Computed values

We ran r²SCAN on CaLu<sub>2</sub>C<sub>6</sub> (C2/m, no. 12) and found that its theoretical density is 6.34 g/cm^3, its E<sub>coh</sub> is 6.52 eV atom⁻¹ and its total DOS at the Fermi energy is 0.173 per eV per atom.
When ordered Sr<sub>0.5</sub>Ca<sub>0.5</sub>Tl<sub>8</sub> (P4/mmm, no. 123) is calculated with r²SCAN, the theoretical density is 10.57 g/cm^3, the energy above the lowest-energy combination of other phases is 24 meV per atom, the E<sub>coh</sub> is 2.18 eV atom⁻¹ and the total DOS at the Fermi energy is 0.48 per eV per atom.
When ScGaO<sub>3</sub> (R3m, no. 160) is calculated with r²SCAN, the theoretical density is 4.91 g/cm^3, the energy above the lowest-energy combination of other phases is 35 meV per atom and the E<sub>coh</sub> is 6.02 eV atom⁻¹.
Experiment gives LuAgTe2 (trigonal, CuScS2 type, P3m1) a density of 8.06 g/cm³ (X-ray). When LuAgTe<sub>2</sub> (R-3m, no. 166) is calculated with r2SCAN+rVV10, the theoretical density is 8.02 g/cm^3, the energy above the lowest-energy combination of other phases is 61 meV per atom and the E<sub>coh</sub> is 4.13 eV atom⁻¹.
In the lab, Sb2O3 (Pccn) shows a density of 5.76 g/cm³ (valentinite, 298 K). In the lab, Sb2O3 (phase not stated) shows a cohesive energy of 4.14 eV per atom (heats of formation). When Sb2O3 (Pccn) is calculated with r²SCAN, the theoretical density is 5.66 g/cm^3, the energy above the lowest-energy combination of other phases is -55 meV per atom and the E<sub>coh</sub> is 4.13 eV atom⁻¹.
We ran r2SCAN+rVV10 on Na2VO2N (C2/c) and found that its theoretical density is 3.01 g/cm^3, its energy above the lowest-energy combination of other phases is -7 meV per atom and its E<sub>coh</sub> is 4.84 eV atom⁻¹.
We ran r²SCAN on YZn<sub>3</sub>C (Cmcm, no. 63) and found that its theoretical density is 6.31 g/cm^3, its E<sub>coh</sub> is 3.34 eV atom⁻¹ and its total DOS at the Fermi energy is 0.357 per eV per atom.
We ran r2SCAN+rVV10 on CaAlSi (I4<sub>1</sub>md, no. 109) and found that its theoretical density is 2.41 g/cm^3, its energy above the lowest-energy combination of other phases is 11 meV per atom, its E<sub>coh</sub> is 4.03 eV atom⁻¹ and its total DOS at the Fermi energy is 0.34 per eV per atom.
Experimentally, NaMgF3 (orthorhombic perovskite, Pnma) has a density of 3.058 g/cm³ (298 K). We ran r²SCAN on post-perovskite NaMgF<sub>3</sub> and found that its theoretical density is 3.18 g/cm^3, its energy above the lowest-energy combination of other phases is 28 meV per atom and its E<sub>coh</sub> is 4.57 eV atom⁻¹.
When Sr2SiS3F2 (Pnma) is calculated with r²SCAN, the theoretical density is 3.56 g/cm^3, the energy above the lowest-energy combination of other phases is -24 meV per atom and the E<sub>coh</sub> is 4.93 eV atom⁻¹.
When trigonal Y3GaAlSi4 (P3m1, #156) is calculated with GGA-PBEsol, the theoretical density is 4.60 g/cm^3 and the total DOS at the Fermi energy is 0.45 per eV per atom.
We ran r2SCAN+rVV10 on CuC2N3 (Cmcm) and found that its theoretical density is 2.83 g/cm^3, its energy above the lowest-energy combination of other phases is 346 meV per atom and its E<sub>coh</sub> is 5.33 eV atom⁻¹.